{"formula": "diamond-cubic Ge", "sg": "Fd-3m", "case": "Nb on Ge's site, at the measured lattice, charge -1, spin 1, about Td symmetry, nucleus: Ge with 4 Ge at 2.44 to 2.45 Å, 4.04 Å from the atom with the most spin, mean of 12 alike", "xc": "hybrid DFT (HSE06)", "remark": "the isotropic part lacks core polarization", "a_iso(⁷³Ge) [MHz]": -8.54, "uniaxial part (A∥ − A_iso)/2 of the Ge-73 hyperfine tensor [MHz]": -0.26}